- (11-20) GaAl₃AsSb₃ surface in P3m1, no. 156, t_film = 6.4 Å: r2SCAN-L CBM depth below vacuum 4.42 eV
- (100) Ni₇In₃ surface in C2/m, no. 12, t_film = 6.5 Å: BLYP (remark: doubtful: it includes the strain energy of another functional's geometry) surface formation energy 0.75 J/m2
- (010) PdNiAu₂Sn₆ surface in P2₁/c, no. 14, t_film = 12.8 Å: DFT-r2SCAN average nearest-neighbor distance ⟨d_NN⟩ 2.598 angstrom, film thickness (nucleus to nucleus) 12.15 angstrom, smallest interatomic separation 2.439 angstrom
- (10-10) Cs₂SnCl₆ surface in P-3m1, no. 164, t_film = 12.5 Å: DFT (LDA) calculated smallest valence-to-conduction band gap at the same k-point 2.652 eV; vs experimental value: bulk Cs2SnCl6 (vacancy-ordered double perovskite, Fm-3m): band gap 3.9 eV
- CsLa₂CuSe₄ in Cmcm, no. 63, neutral Cs monovacancy, 32-atom supercell, referenced to the pure elements: r2SCAN+D3(BJ)-ATM (remark: doubtful: it includes the strain energy of another functional's geometry) formation enthalpy 3.68 eV
- Ba3SrPt in R-3m, La substituting for Sr, 1 in 7: DFT-r2SCAN (remark: doubtful: it includes the strain energy of another functional's geometry) substitutional energy 1.10 eV
- NbPd₂Al₃ in P4/mmm, no. 123: PET-OMat-S (machine-learned potential) E_form -0.68 eV/atom
- (001) V₂MoO₆ surface in P4₂/mnm, no. 136, t_film = 12.3 Å: DFT-HSE06 workfunction 4.08 eV
- Sr₄Ir₂Cd₃In in Cm, no. 8: DFT-HSE06 N(E) within ~0.4 eV of E_F 0.492 states/eV per atom, energy relative to the composition-weighted average of Sr₂IrCd₂ and Sr₂IrIn₂ in their C2/m forms -4.628 meV atom⁻¹
- SnNbVS₆ in P3m1, no. 156, P replacing S (site 5 of 6), P doping level: 16.7%: PBEsol+DMFT largest screened d-shell local moment in the paramagnetic phase 0.973 Bohr magnetons, largest equal-time local magnetic moment of any d shell 1.953 Bohr magnetons
- Rh₄NiSi₂ in R-3m, no. 166, neutral Si-on-Ni antisite defect, periodic cell with 28 atoms: HSE12s (remark: doubtful: the cells may be in different spin or electronic states, so their differences needn't come from the stated change) N(E) within ~0.4 eV of E_F 0.333 states/eV per atom
- Sr3CoRuO6 in R-3c, Ta substituting for Ru, 1 in 4: DFT-r2SCAN net spin magnetization integrated over the cell 17 Bohr magnetons, maximum site-projected spin moment 2.586 Bohr magnetons